We ran ωB97M-V//ωB97X-D3(BJ) on the gas-phase dissociation GaMe2(CH2Ph)⁺ → GaMe(CH2Ph)⁺ + CH3 (remark: not checked against measurements) and found that its 0 K dissociation energy is 1.57 eV.